DFT results

With HSE06 hybrid DFT, we obtain for MgS₃TlY [Cmcm] a theoretical band gap Eg of 3.1 eV. Calculations on B₄Hg₂Ti₃ [P3̄m1] with r2SCAN meta-GGA yield a volumetric mass density of 8.89 g/cm^3, a formation energy ΔEcp relative to the most competing phases of 20 meV per atom, an E_coh of 5.17 eV atom⁻¹ and a Fermi-level density of states of 0.21 per eV per atom.